α-cristobalite SiO2(101) with a single-silanol density of 4.9 nm⁻², band of the O-H stretch of OH bonded to Si (one mode per cell) at the reacting site after the step In-O-H* + HfCl4 → In-O-HfCl3* + HCl (earlier: InMe3 binds at O-H and loses Me as CH4, then H2O replaces the grafted group's Me with OH, releasing CH4 (twice)), supercell cross-section 1.6 nm²
functional: DFT-PBEsol
remark: not checked against measurements; another conformer than in r2SCAN+rVV10; the product may have lower forms
IR intensity per cell from the dynamic dipole normal to the surface: 4.9 km/mol